Calculated properties

Task: estimate the PET-OMAD-S (machine-learned potential) result for the (100) surface of Pt2GeSi (Pmma) (5.0 Å film).
Answer: surface energy 0.72 J m-2

Task: estimate the PET-MAD-S 1.6 (machine-learned potential) result for the (1 1 1) surface of fluorite-type nickel disilicide (18.7 Å thick film).
Answer: surface energy 1.27 J m-2

Task: estimate the PBEsol result for the (11-20) surface of NiFe (P-6m2, #187) (8.6 Å thick film).
Answer: surface energy 2.63 J m-2

Q: What does r2SCAN give for the (10-10) surface of Zr3C2N (P-31m, #162) (4.9 Å thick film) (remark: doubtful: it includes the strain energy of another functional's geometry)?
A: The surface energy is 2.88 J m-2.